We ran r2SCAN on substitutional manganese on the tungsten site in wolframite-type MgWO4 (1 in 4) and found that its lattice parameter along the a axis is 4.665 Å, its cell parameter along the b axis is 5.636 Å, its c lattice constant is 4.873 Å, its doped-site bond distance d_avg, averaged over the 6 nearest neighbours is 1.855 Å and its volume change per atom is -2.304 %.

We ran PET-OMat-S+D3(BJ) (machine-learned potential) on Al substituting for Cd (site 4 of 4) in MgCd2S3 in P3m1 (1 in 12) and found that its energy of substitution is -0.6 eV.

We ran r2SCAN on the neutral strontium self-interstitial in SrZn3Ga9 in #2 (26-atom cell) (remark: doubtful: a label or description may not fit the structure that was computed) and found that its density of states N(E) averaged over approximately EF ± 0.4 eV is 0.305 states/eV per atom.

We ran r2SCAN on a neutral Cu vacancy in Ra2CuPoO6 in Fm-3m (40-atom cell) and found that its mean outward relaxation of the nearest neighbours around the defect is 0.141 Å and its maximum host-atom displacement Δr_max is 0.141 Å.